formula & space group & system & functional & remark & result \\
\hline
monoclinic PrCoSn₂ & #11 & (010) slab & DFT (r2SCAN) & - & surface energy γ 0.88 J/m^2 \\
monoclinic Co₄Sc₃Cr₂V₃O₁₆ & #4 & - & DFT (r2SCAN) & - & max. atomic moment 2.41 Bohr magnetons; volume magnetization μ0M 0.00 T; energy change from FM to the most stable non-FM ordering -81 meV per magnetic atom \\
rhombohedral Hf₂W₃Re & #166 & (02-21) slab & DFT (r2SCAN) & - & surface energy γ 3.27 J/m^2 \\
orthorhombic BaCaLaZnO₄F & #69 & (101) slab & DFT (r2SCAN) & may be polar & surface energy γ 1.44 J/m^2 \\
rhombohedral Zr₃₇N₃₈ & #148 & (02-21) slab & DFT (r2SCAN) & - & workfunction 2.50 eV \\
rhombohedral MgTa₂F₁₂ & #148 & - & DFT (r2SCAN) & - & volume 13.8 Å³ per atom \\
hexagonal Cs₂TcO₃F₃ & #186 & - & r2SCAN+rVV10 & - & net magnetic moment μ 0.00 μ_B/atom \\
monoclinic BeGaSiN₃ & #4 & - & a calculation of effective masses (r2SCAN on HSE06's structure, without spin-orbit coupling) & - & electron DOS mass 0.39 m0; hole density-of-states effective mass 1.93 m0; mean hole effective mass mh* 1.51 m0; smallest vertical gap to the next band up among states near the conduction band edge 0.89 eV; electron effective mass in the lightest direction 0.37 m0; heaviest principal electron mass 0.43 m0 \\